DFT-r2SCAN predicts that TiV5Ga2 (P-4m2) has a mean atoms-in-molecules (AIM) basin volume for Ti of 11.2 Å³, a mean atoms-in-molecules (AIM) basin volume for V of 13.3 Å³ and a mean atoms-in-molecules (AIM) basin volume for Ga of 18.9 Å³.
DFT-r2SCAN gives Sr2Au4Ga3Ge (P-4m2) a mean atoms-in-molecules (AIM) basin volume for Sr of 18.9 Å³, a mean atoms-in-molecules (AIM) basin volume for Au of 26.7 Å³, a mean atoms-in-molecules (AIM) basin volume for Ga of 16.8 Å³ and a mean atoms-in-molecules (AIM) basin volume for Ge of 19.6 Å³.
DFT-r2SCAN gives Ti2Mn3Ge (P6_3/mmc) a mean atoms-in-molecules (AIM) basin volume for Ti of 11.4 Å³, a mean atoms-in-molecules (AIM) basin volume for Mn of 14.6 Å³ and a mean atoms-in-molecules (AIM) basin volume for Ge of 18.3 Å³.
DFT-r2SCAN predicts that KNa4Cu3F12 (Im-3) has a mean atoms-in-molecules (AIM) basin volume for K of 19.5 Å³, a mean atoms-in-molecules (AIM) basin volume for Na of 7.6 Å³, a mean atoms-in-molecules (AIM) basin volume for Cu of 10.6 Å³ and a mean atoms-in-molecules (AIM) basin volume for F of 14.7 Å³.
r²SCAN+rVV10 gives Tl5AcSe4 (C2/m) a mean atoms-in-molecules (AIM) basin volume for Tl of 31.7 Å³, a mean atoms-in-molecules (AIM) basin volume for Ac of 25.6 Å³ and a mean atoms-in-molecules (AIM) basin volume for Se of 34.7 Å³.
DFT-r2SCAN predicts that NaP4N7 (C2/c) has a mean atoms-in-molecules (AIM) basin volume for Na of 8.7 Å³, a mean atoms-in-molecules (AIM) basin volume for P of 3.4 Å³ and a mean atoms-in-molecules (AIM) basin volume for N of 15.7 Å³.
DFT-r2SCAN predicts that Tl3MgHg2F9 (P-3m1) has a mean atoms-in-molecules (AIM) basin volume for Tl of 27.6 Å³, a mean atoms-in-molecules (AIM) basin volume for Mg of 4.4 Å³, a mean atoms-in-molecules (AIM) basin volume for Hg of 16.9 Å³ and a mean atoms-in-molecules (AIM) basin volume for F of 14.1 Å³.
r²SCAN+U+rVV10 predicts that CoMn3O8 (R-3m) has a mean atoms-in-molecules (AIM) basin volume for Co of 6.8 Å³, a mean atoms-in-molecules (AIM) basin volume for Mn of 6.7 Å³ and a mean atoms-in-molecules (AIM) basin volume for O of 12.1 Å³.
DFT-r2SCAN predicts that Ti4V2C3S3 (C2/c) has a mean atoms-in-molecules (AIM) basin volume for Ti of 8.5 Å³, a mean atoms-in-molecules (AIM) basin volume for V of 8.8 Å³, a mean atoms-in-molecules (AIM) basin volume for C of 12.6 Å³ and a mean atoms-in-molecules (AIM) basin volume for S of 18.5 Å³.
r²SCAN+rVV10 predicts that K2PbUTe4 (P2/m) has a mean atoms-in-molecules (AIM) basin volume for K of 22.7 Å³, a mean atoms-in-molecules (AIM) basin volume for Pb of 27.7 Å³, a mean atoms-in-molecules (AIM) basin volume for U of 23.4 Å³ and a mean atoms-in-molecules (AIM) basin volume for Te of 49.5 Å³.
r²SCAN+rVV10 gives La2BiSb4 (P-4m2) a mean atoms-in-molecules (AIM) basin volume for La of 23.9 Å³, a mean atoms-in-molecules (AIM) basin volume for Bi of 37.4 Å³ and a mean atoms-in-molecules (AIM) basin volume for Sb of 35.4 Å³.
r²SCAN+rVV10 gives LaAsTe (Pnma) a mean atoms-in-molecules (AIM) basin volume for La of 21.9 Å³, a mean atoms-in-molecules (AIM) basin volume for As of 26.3 Å³ and a mean atoms-in-molecules (AIM) basin volume for Te of 37.2 Å³.
DFT-r2SCAN predicts that Yb2ScSbO6 (P2_1/c) has a mean atoms-in-molecules (AIM) basin volume for Yb of 13.9 Å³, a mean atoms-in-molecules (AIM) basin volume for Sc of 8.5 Å³, a mean atoms-in-molecules (AIM) basin volume for Sb of 9.4 Å³ and a mean atoms-in-molecules (AIM) basin volume for O of 13.1 Å³.
r²SCAN+rVV10 gives C30H20Co2N6O8 (P-1) a mean atoms-in-molecules (AIM) basin volume for Co of 9.2 Å³, a mean atoms-in-molecules (AIM) basin volume for C of 9.3 Å³, a mean atoms-in-molecules (AIM) basin volume for O of 15.9 Å³, a mean atoms-in-molecules (AIM) basin volume for N of 12.2 Å³ and a mean atoms-in-molecules (AIM) basin volume for H of 6.2 Å³.
r²SCAN+rVV10 gives C14H16F5N3O (P-1) a mean atoms-in-molecules (AIM) basin volume for C of 8.2 Å³, a mean atoms-in-molecules (AIM) basin volume for H of 6.8 Å³, a mean atoms-in-molecules (AIM) basin volume for O of 12.0 Å³, a mean atoms-in-molecules (AIM) basin volume for N of 13.7 Å³ and a mean atoms-in-molecules (AIM) basin volume for F of 15.8 Å³.
DFT-r2SCAN predicts that Hf4In2CN (P-3m1) has a mean atoms-in-molecules (AIM) basin volume for Hf of 14.4 Å³, a mean atoms-in-molecules (AIM) basin volume for In of 26.7 Å³, a mean atoms-in-molecules (AIM) basin volume for C of 13.9 Å³ and a mean atoms-in-molecules (AIM) basin volume for N of 12.3 Å³.